First-principles data

- Rh(111) surface alloy with 25 at.% Ir in the outermost layer: DFT-PBEsol (remark: the added element's arrangement is assumed) work function φ 5.40 eV